compound, symmetry, theory, permittivity at 633 nm (ε1), permittivity at 633 nm (ε2)
Ba₂PdCuSb₂, P-6m2, r²SCAN+rVV10, 5.1, 10